At the PET-OMat-S (machine-learned potential) level, a neutral H interstitial in HfNiAl5 (space group P4/mmm) (28-atom cell, from the pure elements) shows an E_form of 0.3 eV. At the PBEsol level, Sr2CoGe2O7 (space group P-421m, #113) shows a calculated highest occupied to lowest unoccupied eigenvalue gap of 0.440 eV. According to SCAN, SrCaYAgSe4 (space group P2/m, #10) has a calculated energy gap of 1.2 eV. At the HSE06 level, Nb4CrFeB4 (space group P4/m, #83) shows a calculated energy gap of 0.0 eV. According to PBEsol+DMFT, MgNi2AuN (space group P4/mmm) has a maximum long-time d-shell magnetic moment in the paramagnetic phase of 0.124 μ_B and a maximum instantaneous local moment of a d shell of 1.039 μ_B. According to r2SCAN, a Zn substitutional on Cu (ZnCu) (next to 2 Cu and 10 Pt) in Pt2Cu (space group C2/m, #12) (doped with 25% zinc) has a lattice constant a of 9.391 Å, a b-axis length of 5.472 Å, a lattice constant c of 6.700 Å, a mean dopant-site bond length (CN = 12) of 2.736 Å and an atomic volume change ΔΩ/Ω_0 of 0.941 %. At the PBEsol level, a neutral Ca antisite on the Sr site (CaSr) in SrCa2Ga2 (space group P4/mbm, #127) (30 atoms per supercell) shows a density of states N(E) averaged over approximately E_F ± 0.4 eV of 0.816 states/eV per atom. At the r²SCAN+SOC level, LaAu2Ag2 (space group I4/mmm) shows a formation energy from the elements of -0.5 eV per atom.